Calculated properties

Zn8S4Se3Te in Pmm2, #25, neutral selenium vacancy defect (site 1 of 2), 32-atom cell, from the pure elements; r²SCAN+SOC (remark: doubtful: it includes the strain energy of another functional's geometry); defect formation energy 3.8 eV